Task: estimate the r²SCAN + T-matrix and Boltzmann transport result for Y at the Al position in zincblende AlP (electrically neutral) (remark: this method missed its lab check).
Answer: lattice thermal conductivity at 300 K (1e17 defects/cm³) 105 W/(m K), lattice thermal conductivity at 300 K (1e18 defects/cm³) 99.4 W/(m K), lattice thermal conductivity at 300 K (1e19 defects/cm³) 80.7 W/(m K), lattice thermal conductivity at 300 K (1e20 defects/cm³) 43.1 W/(m K) and lattice thermal conductivity at 300 K (1e21 defects/cm³) 14.7 W/(m K)